First-principles data

## CuPd (Pm-3m), in tension along [111], other stresses relaxed
RPBE results
remark: past the first instability in r2SCAN
true stress σ at a tensile strain of 10%: 12.0 GPa
true stress σ at a tensile strain of 12.5%: 13.2 GPa
true stress σ at a tensile strain of 15%: 13.9 GPa
true stress σ at a tensile strain of 17.5%: 14.3 GPa
true stress σ at a tensile strain of 20%: 14.4 GPa
true stress σ at a tensile strain of 22.5%: 14.2 GPa

## BeTe (F-43m), in tension along [111], other stresses relaxed
RPBE results
true stress σ at a tensile strain of 13.8%: 8.42 GPa
true stress σ at a tensile strain of 15%: 8.11 GPa

## common salt (NaCl) (Fm-3m), in tension along [111], other stresses relaxed
r2SCAN results
remark: past the first instability in r2SCAN
true stress σ at a tensile strain of 52.5%: 12.7 GPa
true stress σ at a tensile strain of 55%: 12.6 GPa
true stress σ at a tensile strain of 57.5%: 12.5 GPa
true stress σ at a tensile strain of 60%: 12.4 GPa

## ruthenium oxide (RuO2) (P4_2/mnm), rutile-type structure, in tension along [100], other stresses relaxed
PBEsol results
true stress σ at a tensile strain of 15%: 25.2 GPa

## Ti5Si3 (P63/mcm), Mn5Si3-type structure, in tension along [0001], other stresses relaxed
RPBE results
true stress σ at a tensile strain of 1%: 2.37 GPa
true stress σ at a tensile strain of 2.5%: 5.65 GPa
true stress σ at a tensile strain of 5%: 10.4 GPa
true stress σ at a tensile strain of 7.5%: 14.3 GPa

## rhenium (Re) (P6_3/mmc), in tension along [2-1-10], other stresses relaxed
PBEsol results
remark: in r2SCAN the structure is unstable, or nearly so, even before it's strained
true stress σ at a tensile strain of 1%: 4.73 GPa
true stress σ at a tensile strain of 2.5%: 10.9 GPa
true stress σ at a tensile strain of 5%: 16.8 GPa
true stress σ at a tensile strain of 7.5%: 20.0 GPa
true stress σ at a tensile strain of 8.8%: 21.5 GPa
true stress σ at a tensile strain of 9.4%: 21.9 GPa

## Ti2AlN (P6_3/mmc), MAX-phase structure, in tension along [0001], other stresses relaxed
RPBE results
true stress σ at a tensile strain of 15%: 25.0 GPa
true stress σ at a tensile strain of 17.5%: 26.4 GPa
true stress σ at a tensile strain of 20%: 26.8 GPa
true stress σ at a tensile strain of 22.5%: 26.5 GPa
true stress σ at a tensile strain of 25%: 25.7 GPa

## beryllium (Be) (P6_3/mmc), in tension along [0001], other stresses relaxed
r2SCAN results
true stress σ at a tensile strain of 15%: 24.8 GPa
true stress σ at a tensile strain of 17.5%: 24.9 GPa
true stress σ at a tensile strain of 20%: 24.8 GPa
true stress σ at a tensile strain of 22.5%: 24.6 GPa
true stress σ at a tensile strain of 25%: 24.1 GPa